Calculations on a HgAs2(10-11) slab (P-3m1) (5.6-Å-thick slab) with DFT (LDA) yield a computed band gap of 0.00 eV.
Calculations on a CoNiGeSi(110) slab (Pmm2) (4.4-Å-thick slab) with DFT-PBEsol yield a surface energy of 1.30 J/m2.
With DFT-HSE06, we obtain for a neutral H interstitial in ScInTe2 (R3m) (28-atom cell) a density of states within about 0.4 eV of the Fermi level of 0.089 states/eV per atom.
Calculations on TiCo5Al4 (P4/mmm) with MACE-MPA-0 (machine-learned potential) yield a lowest optical phonon at the zone centre (negative if imaginary) of 97.37 cm⁻¹.
With BEEF-vdW, we obtain for an ordered Hf0.5Zr0.5TaSi(100) slab (I4mm) (7.6-Å-thick slab) a computed band gap of 0.00 eV.
With TASK, we obtain for a CsH2N(010) slab (P2_1/m) (10.4-Å-thick slab) an ionization potential of 2.80 eV.
Calculations on Co7Pd4Ni3 (P3m1) with DFT (LDA) yield a density of states within about 0.4 eV of the Fermi level of 1.261 states/eV per atom, a spin polarisation near the Fermi level of -47.98 % and a largest spin moment on one atom of 1.730 μB.
With PBEsol+DMFT, we obtain for a Mo dopant on an Au site (Mo(Au)) in β-Ti3Au (Mo doping level: 25%) a largest lasting moment of a d shell in the paramagnet of 0.221 μB and a largest instantaneous moment of a d shell of 1.781 μB.
With GAM, we obtain for a CoPdSi4(11-20) slab (R-3m) (7.7-Å-thick slab) (remark: doubtful: it includes the strain energy of another functional's geometry) a surface energy of 1.40 J/m2.
Calculations on ordered FrBr0.4I0.6 (C2/m) with SOGGA (remark: doubtful) yield a hole mass (harmonic mean over directions) of 1.625 m_e.
With DFT-r2SCAN, we obtain for KLiCrO4 (I-4) a lattice constant a of 5.537 Å and a lattice constant c of 7.938 Å.
Calculations on the (110) surface of MoCu (P4/mmm) (5.4 Å film) with r2SCAN+rVV10 (remark: doubtful: it includes the strain energy of another functional's geometry) yield a surface energy of 3.05 J/m2.
With DFT-HSE06, we obtain for a Bi dopant on a Si site (Bi(Si)) in Pt5PbSi (P4/mmm) (1/4 substitution) a density of states within about 0.4 eV of the Fermi level of 0.170 states/eV per atom.
With DFT-HSE06, we obtain for a Mo dopant on a Ru site (Mo(Ru)) in Ti4RuNi3 (P4/mmm) (1/4 substitution) a density of states within about 0.4 eV of the Fermi level of 0.810 states/eV per atom.
With DFT-HSE06, we obtain for a S dopant on an As site (S(As)) (site 4 of 4) in ordered Ga0.2Al0.8P0.2As0.8 (P1) (1/12 substitution) a computed widest gap near the Fermi level of 1.885 eV and a computed gap between filled and empty levels of 0.000 eV.
With DFT-HSE06, we obtain for a Ba2SrPd(010) slab (Immm) (12.1-Å-thick slab) a work function of 2.24 eV.